First-principles data

* tetragonal Cd2Mg3S6Zn (P-4m2): SCAN+rVV10 calculated bandgap 2.7 eV
* Ag3RhCu6 (Pm): PET-OMat-S (machine-learned potential) V/N 14 Å3/atom
* tetragonal AgCdCuPbSe4 (I-4): DFT (r2SCAN) V/N 27 Å3/atom
* Sc2ZrGaN (P4/mmm): MACE-MPA-0 (machine-learned potential) V/N 17 Å3/atom
* TiV3NiZn (I4/mmm): SevenNet-l3i5 (machine-learned potential) V/N 14 Å3/atom
* tetragonal ordered In0.4Al0.6P (I-4m2), external pressure of 2 GPa: DFT (PBEsol) lowest zone-centre optic mode frequency (negative when imaginary) 54.78 cm-1
* Cr2S3Se (P3m1), at 4 GPa: DFT (r2SCAN) (remark: doubtful: the gap is so narrow that the bands may be crossed or inverted) calculated E_g (direct) 0.614 eV
* IrO2 (P42/mnm), +2% uniaxial strain along [100]: DFT (r2SCAN) cell length c 3.158 Å, density 11.67 g/cm^3, average distance from each atom to its closest neighbor 1.962 Å, minimum first-shell coordination distance d_min of Ir 1.962 Å, longest center-to-vertex distance in the Ir coordination polyhedron 1.994 Å, ⟨ε_⊥⟩ -0.864 % [expt.: unstrained IrO2 (rutile, P42/mnm): a = 4.49, c = 3.14 Å; unstrained IrO2 (tetragonal, P42/mnm): density = 11.66 g/cm³]